Simulation summary

| Crystal | Symmetry | System | Functional | Result | lab value |
|---|---|---|---|---|---|
| Al2Cu2Se3S | C2, no. 5 | Si_S defect | the study of a defect (r2SCAN, along one configuration coordinate) | full width at half-maximum (FWHM) of the defect-related PL band at 300 K 0.22 eV; Huang-Rhys factor of the defect 4.7 | - |
| AgCu4La | Cmmm, no. 65 | Vac_Cu^0 defect, Cu-rich | r2SCAN | energy of formation 0.8 eV | - |
| chalcopyrite zinc silicon diarsenide | I-42d, no. 122 | - | r2SCAN+rVV10 | formation energy per atom -0.3 eV atom⁻¹ | formation enthalpy -0.241 eV/atom |
| Mg2GeSiN4 | Pc | - | r2SCAN | ρ 3.82 g/cm3; energy relative to competing phases 3 meV atom⁻¹; cohesive energy (E_coh) 4.93 eV atom⁻¹ | - |